Task: estimate the r2SCAN+rVV10 result for the (0 0 1) facet of tetragonal LaNbSi (space group P4/nmm, No. 129).
Answer: E<sub>surf</sub> 0.61 J/m^2

Q: What does DFT (r2SCAN) give for the (1 1 1) facet of cubic Ca<sub>6</sub>O<sub>8</sub>Ti (space group Fm-3m, No. 225)?
A: The E<sub>surf</sub> is 1.62 J/m^2.

Q: What does DFT (r2SCAN) give for the (20-21) facet of trigonal Hf<sub>6</sub>In<sub>2</sub>N (space group P-3m1, No. 164)?
A: The E<sub>surf</sub> is 1.76 J/m^2.

Q: What does DFT (r2SCAN) give for the (12-32) facet of rhombohedral Al<sub>3</sub>RhZr<sub>2</sub> (space group R-3m, No. 166)?
A: The E<sub>surf</sub> is 2.00 J/m^2.

Task: estimate the DFT (r2SCAN) result for the (2 0 -1) facet of monoclinic AgIrNd<sub>2</sub> (space group P2<sub>1</sub>/m, No. 11).
Answer: E<sub>surf</sub> 0.91 J/m^2

Q: What does r2SCAN+rVV10 give for the (3 1 0) facet of orthorhombic Al<sub>2</sub>InN<sub>3</sub> (space group Cmc2<sub>1</sub>, No. 36)?
A: The E<sub>surf</sub> is 2.26 J/m^2.

Q: What does DFT (r2SCAN) give for the (11-20) facet of trigonal InRh<sub>3</sub>Sc<sub>2</sub> (space group P-3m1, No. 164)?
A: The E<sub>surf</sub> is 1.67 J/m^2.

Q: What does DFT (r2SCAN) give for the (0 2 -1) facet of triclinic AlAu<sub>4</sub>Cu<sub>5</sub> (space group P-1, No. 2)?
A: The E<sub>surf</sub> is 1.15 J/m^2.

Q: What does r2SCAN+rVV10 give for the (1 1 0) facet of cubic BiOSc<sub>3</sub> (space group Pm-3m, No. 221)?
A: The E<sub>surf</sub> is 0.91 J/m^2.

Q: What does r2SCAN+rVV10 give for the (1 0 -1) facet of monoclinic La<sub>2</sub>O<sub>5</sub>Sn (space group C2/c, No. 15)?
A: The E<sub>surf</sub> is 0.94 J/m^2.

Task: estimate the DFT (r2SCAN) result for the (2 1 0) facet of monoclinic GaMg<sub>2</sub>N<sub>4</sub>Sb (space group Pc, No. 7) (remark: may be polar).
Answer: E<sub>surf</sub> 1.85 J/m^2

Q: What does DFT (r2SCAN) give for the (01-12) facet of rhombohedral F<sub>6</sub>MnSn (space group R-3, No. 148)?
A: The E<sub>surf</sub> is 0.38 J/m^2.

Task: estimate the r2SCAN+rVV10 result for the (0 1 1) facet of orthorhombic Hf<sub>2</sub>N<sub>2</sub>S (space group Immm, No. 71).
Answer: E<sub>surf</sub> 1.22 J/m^2

Q: What does DFT (r2SCAN) give for the (1 2 0) facet of monoclinic CsGaS<sub>3</sub> (space group P2<sub>1</sub>/c, No. 14)?
A: The E<sub>surf</sub> is 0.17 J/m^2.

Q: What does DFT (r2SCAN) give for the (011) surface of Y3TaO7 (space group C2221)?
A: The E<sub>surf</sub> is 0.94 J/m^2.

Q: What does DFT (r2SCAN) give for the (1 0 0) facet of triclinic ordered Ge<sub>0.1875</sub>Si<sub>0.8125</sub> (space group P1, No. 1) (remark: may be polar)?
A: The E<sub>surf</sub> is 1.58 J/m^2.